Within r2SCAN with HSE06 band edges, an aluminum-on-germanium substitution in ZnGeAsP in Cc, #9 (growth conditions most conducive to defect formation) is found to have a formation energy E_f of the defect with charge 0 for a Fermi level at the top of the valence band of 0.61 eV and a formation energy E_f of the defect with charge -1 for a Fermi level at the top of the valence band of 0.63 eV.
a (001)-oriented MgPd₅Te surface in P4/mmm, #123 (terminated by half a layer of Te over 2 Pd) was studied in r²SCAN, where its surface energy σ equals 1.04 J/m².
Within DD-RSH-CAM, interstitial Ga in wurtzite GaN in P63mc (remark: further charges may be stable) is found to have a (3+/2+) defect level above the top of the valence band of 2.53 eV, a (3+/2+) defect level below the bottom of the conduction band of 1.10 eV, a (2+/+) defect level above the top of the valence band of 2.93 eV, a (2+/+) defect level below the bottom of the conduction band of 0.70 eV, a (+/0) defect level above the top of the valence band of 3.60 eV and a (+/0) defect level below the bottom of the conduction band of 0.03 eV.
S on N's site next to a vacancy of N in BN in F-43m was studied in r²SCAN (remark: S_N–v_N(-2) can rearrange into a lower defect; S_N–v_N(-2) has rearranged away from the named sites; S_N–v_N can rearrange into a lower defect), where its metastable (−/2−) defect level above the top of the valence band equals 3.75 eV.
As migration by the interstitial mechanism in MgO in Fm-3m (rock-salt, charge +3) was studied in r²SCAN, where its migration barrier in all three dimensions equals 1.90 eV.
W on Sb's site in Ba3MgSb2O9 in P63/mmc was studied in r2SCAN with HSE06 band edges, where its FWHM at 300 K of the luminescence from hole capture by a centre of charge 0 equals 0.72 eV.
a (111)-oriented BaIrP surface in P2₁3, #198 (terminated by Ir over 3 P) was studied in r²SCAN, where its work function Φ equals 3.59 eV.
a (011)-oriented V₆ZnAl₅ surface in Immm, #71 (terminated by half a layer of Zn over V) was studied in r²SCAN, where its outward relaxation of surface Zn atoms relative to the slab center equals -0.20 Å.
Within r²SCAN, the interchange of one Hf atom and one Ti atom in ordered Hf₀.₅Ti₀.₅O₂ in I4₁/a, #88 (charge: 0) is found to have a site-exchange energy for two neighboring atoms of 1.01 eV.
Within r²SCAN, the (010) surface of InAsO4·H2O in P-1 (ending in H (out of OH) over O, H, O (out of OH) and In) is found to have a surface energy σ of 0.51 J/m².
Within r2SCAN+rVV10 with HSE06 band edges, a vacant selenium site in PdGeSeS₂ in C2/m, #12 (remark: further charges may be stable) is found to have a ZPL energy for hole capture by the -1 charge state of 1.58 eV, a Franck-Condon shift d_FC for capture of a hole by a center of charge -1 of 0.26 eV, a ⟨ħω⟩ (h⁺ capture, initial q = -1) of 30 meV, a lower-bound Huang-Rhys factor for capture of a hole by the defect with charge -1 of 8.9, a classical barrier for nonradiative hole capture in charge state -1 of 1.64 eV and a peak photon energy emitted if hole capture by the -1 charge state is radiative of 1.32 eV.
Bi vacancy in Ba2BiInSe5 in Cmc21 was studied in r2SCAN+rVV10 with HSE06 band edges (remark: further charges may be stable), where its ZPL energy for electron capture by the -2 charge state equals 0.85 eV, its d_FC (electron capture, initial charge state -2) equals 0.70 eV, its mean phonon energy ħω for electron capture at q = -2 equals 11 meV, its lower-bound Huang-Rhys factor for capture of an electron by the defect with charge -2 equals 65.1 and its classical energy barrier to non-radiative electron capture by the defect in charge state -2 equals 0.01 eV.
A vacant copper site in CuCdAlTe₃ in Cm, #8 was studied in HSE06, where its (0/−) defect level above the top of the valence band equals 0.04 eV and its (0/−) defect level below the bottom of the conduction band equals 1.47 eV.
A zirconium-on-scandium substitution in ScOCl (scandium oxide chloride) in Pmmn, #59 was studied in r2SCAN+rVV10 with HSE06 band edges, where its ZPL energy for hole capture by the 0 charge state equals 4.81 eV, its Franck-Condon shift d_FC for capture of a hole by a center of charge 0 equals 0.87 eV, its ⟨ħω⟩ (h⁺ capture, initial q = 0) equals 60 meV, its lower-bound Huang-Rhys factor for capture of a hole by the defect with charge 0 equals 14.4, its classical barrier for nonradiative hole capture in charge state 0 equals 4.44 eV and its peak photon energy emitted if hole capture by the 0 charge state is radiative equals 3.94 eV.
A nickel-on-magnesium substitution in ordered Mg₀.₅Cd₀.₅Te in P3m1, #156 was studied in r2SCAN+rVV10 with HSE06 band edges, where its FWHM at 300 K of the luminescence from hole capture by a centre of charge -1 equals 0.23 eV.
Within r²SCAN, a (110)-oriented C15 TaCo₂ surface in Fd3̄m, #227 (terminated by half a layer of Co over TaCo) is found to have a mean tensile surface stress (τ_11 + τ_22)/2 of 2.0 N/m.
Within r²SCAN, a (111̄)-oriented monoclinic lanthanum scandium borate surface in C2/c, #15 (terminated by 3 O over ScO, from the bulk band edges) is found to have an ionization potential of 6.95 eV.
a (112)-oriented YPt₂Ge₂ surface in P4/nmm, #129 (terminated by PtGe over Y₂Pt₂Ge₂) was studied in r²SCAN, where its surface energy σ equals 0.98 J/m².
Within r²SCAN, a random alloy of LaCu0.5Pt0.5Ge2 in Cmcm is found to have a ΔE_f of -0.84 eV atom⁻¹.
Within HSE06, the hydrogen interstitial in ordered Mg₀.₅Zn₀.₅O in R3̄m, #166 is found to have a (+/−) defect level above the top of the valence band of 4.27 eV and a (+/−) defect level below the bottom of the conduction band of 0.20 eV.
When SiC (4H, P63mc) is measured, the defect level below the conduction band is 93 meV (for P, donor, deeper of two levels). When SiC (6H, P63mc) is measured, the defect level below the conduction band is 110 meV (for P, donor, cubic sites, electrical measurements). Within DD-RSH-CAM, P on C's site in SiC in P3m1 (site 1a at 0 0 0.55) is found to have a (+/0) defect level above the top of the valence band of 2.81 eV and a (+/0) defect level below the bottom of the conduction band of 0.05 eV.
A (211) slab of BaSrNb₄O₁₂ (SBN50) in P4/mmm, #123 (terminated by half a layer of O over 2 Nb) was studied in r²SCAN, where its mean surface energy γ equals 0.71 J/m² and its average of the principal surface stresses (mean of both faces, tension positive) equals 0.4 N/m.
B migration by the interstitial mechanism in SiO2 (α-quartz, charge +3) was studied in CCSD(T) embedded in RPA+ (remark: this method missed its lab check), where its diffusion barrier along [0 0 1] equals 0.74 eV.
a (131)-oriented CsCu₂Br₃ surface in Cmcm, #63 (terminated by Cu over Br) was studied in r2SCAN+rVV10, where its surface energy σ equals 0.22 J/m².
a (101̄1)-oriented Ca₄NiO₆ surface in R3̄c, #167 (terminated by half a layer of Ni over O, from the bulk band edges) was studied in HSE06, where its ionization potential equals 6.50 eV.
A (001) slab of Gd₂SiO₅ (gadolinium orthosilicate) in C2/c, #15 (terminated by Gd over O) was studied in r²SCAN, where its sphere-integrated magnetisation of the outermost gadolinium atoms equals 6.80 μB.
Within r²SCAN, a (001)-oriented ordered Ge₀.₃₁₂₅Si₀.₆₈₇₅ surface in Cm, #8 (terminated by Ge over Ge and Ge, from the bulk band edges) is found to have an electron affinity (EA) of 3.88 eV.
a (101)-oriented BaMgSi surface in P4/nmm, #129 (terminated by Ba over Mg) was studied in r²SCAN, where its surface energy σ equals 0.78 J/m².
Silicon dissolved at low concentration in Mo₂C (molybdenum hemicarbide) in P3̄1m, #162 was studied in r²SCAN (remark: it replaces Mo), where its enthalpy of solution at saturation equals 2.95 eV and its misfit volume ΔV equals -3.1 Å³ per solute atom.
A (010) slab of high-temperature clinoenstatite (magnesium metasilicate) in C2/c, #15 (terminated by half a layer of O over Mg) was studied in r²SCAN, where its outward relaxation of surface O atoms relative to the slab center equals 0.04 Å.
The (110) surface of Zn2Ge3O8 in P4332 (ending in half a plane of Ge4O4 over 2 O, from the bulk band edges) was studied in HSE06, where its electron affinity (EA) equals 3.93 eV.
A carbon-on-oxygen substitution neighboring a magnesium-on-indium substitution in c-diindium trioxide was studied in HSE06 (remark: C_O–Mg_In(+3) has rearranged away from the named sites), where its metastable (4+/3+) defect level above the top of the valence band equals 1.62 eV and its metastable (4+/3+) defect level below the bottom of the conduction band equals 0.98 eV.